Calculated properties

Formula; Symmetry; Case; Method; Remark; Result; lab value
CdInAlO4; R3m; (11-20) surface, 8.4 Å film; PBE; -; ionization potential (IP) 5.84 eV; -
rutile-type iridium oxide (100); -; 11.2 Å film; PBE; doubtful: it includes the strain energy of another functional's geometry; surface energy per unit area 2.02 J m-2; -
H₃LiMg (11-20); R3c; 9.9 Å film; PBE+D3; -; ionization potential (IP) 5.59 eV; -
rhodium dioxide (RhO₂); P4₂/mnm; F atom occupying an O lattice site (FO), 1 in 16; SevenNet-0 (machine-learned potential); -; energy of substitution -1.01 eV; -
beta-cristobalite SiO2; I-42d; (110) surface, 5.3 Å film; rigid-ion Morse (force field); doubtful; surface energy per unit area 2.00 J m-2; SiO2 (phase not stated): mean surface energy = 0.3 J/m²
lanthanum hexaboride (LaB₆); Pm-3m; Zr atom occupying a La lattice site (ZrLa), 1 in 4; PBEsol; -; energy of substitution 3.15 eV; -
A15 GaNb₃; -; neutral H interstitial (Hᵢ), 32-atom cell, Nb-rich; PBEsol; -; defect formation enthalpy ΔHf -0.41 eV; -
mercury sulfide (HgS); P3₂21; Sb atom occupying a S lattice site (SbS), 1 in 12; r2SCAN; doubtful: it includes the strain energy of another functional's geometry; energy of substitution 1.38 eV; -
ordered MgGe₀.₅Si₀.₅O₃; R3; neutral O self-interstitial (Oᵢ), 40-atom cell; PBE; -; maximum displacement of a host atom from its unrelaxed position 0.832 Å; -
theta-alumina (100); -; 5.8 Å film; r2SCAN; -; EA 2.45 eV; Al2O3 (phase not stated): electron affinity = 1.35 eV
ordered In₀.₅Ga₀.₅Se; Cm; -; r2SCAN+rVV10; -; volume per atom 25.3 Å³/atom; -
CePd₂Si₂; I4/mmm; Al atom occupying a Si lattice site (AlSi), under -1.6% of biaxial strain in the (001) plane, 1 in 10; PBEsol; doubtful; total spin moment ms of the cell 1.058 μ_B; -